formula  case  method  result
the transition state in the aqueous cleavage of the Ta-O bond of TaO(OH)2-OTaO(OH)2 (a cluster model of Ta2O5) by acid hydrolysis with H3O⁺  6 further explicit waters, etchant at 1 mol/L, hydrolysis; at this point: Ta-O breaks  ωB97M-V/SMD//B3LYP-D4  Ta-O Wiberg bond order (bond to the leaving group) 0.05
first reaction intermediate formed when the HF2⁻ ion cleaves the Ta-O bond of TaO(OH)2-OTaO(OH)2 (a model cluster for Ta2O5) in aqueous solution  2 further explicit waters, etchant at 1 mol/L, a path on which the metal first binds the new group; at this point: with the bond whole and a new group other than water on the metal  ωB97M-V/SMD//B3LYP-D4  Ta-O Wiberg bond order (bond to the leaving group) 0.94; intrinsic atomic orbital charge on the central Ta 2.02 e; intrinsic atomic orbital charge on the leaving O -0.81 e; Ta-F Wiberg bond order (new bond) 0.61